First-principles data

We ran r2SCAN on a H_i-Si_Y pair in cubic yttrium oxide (#206) (C3 geometry, q = 0) (remark: the structure may be metastable in r2SCAN) and found that its Si–H bond length at the defect is 1.451 angstrom and its total spin moment m_spin is 0 μB.
When a Si atom (in C2H7NSi; bonded to H and N, and to 2 O of the surface) of the adsorbed product of the step O-H* + O-SiH(NMe2)2* → (O)2SiH(NMe2)* + HNMe2 (earlier: SiH(NMe2)3 binds at O-H and loses NMe2 as HNMe2) on non-crystalline InGaZnO4 carrying 6.9 OH per nm² of surface (adsorbed at a surface density of 0.86 × 10¹⁴ per cm²) is calculated with r²SCAN+rVV10 (remark: one small patch, and a learned potential made the glass; the surface is metastable, as it has a lower form; the product may have lower forms), the length of the Si–H bond is 1.48 angstrom, the length of the Si–N bond is 1.75 angstrom, the closest Si–O contact distance to the surface is 1.62 angstrom, the longest Si–O bond length to the surface is 1.63 angstrom and the vertical position with respect to the top non-H surface atom prior to adsorption is 0.5 angstrom.